DFT results

[LDA] AlCr8Zr3 (P3m1, #156), neutral Zr vacancy (VZr) (next to 12 Cr and 4 Zr), 36-atom host supercell: DOS near EF (about ±0.4 eV) = 1.150 states/eV per atom
[HSE12s] Y6As2PS3 (P-1, #2), neutral As vacancy (VAs), 36-atom host supercell: DOS near EF (about ±0.4 eV) = 0.302 states/eV per atom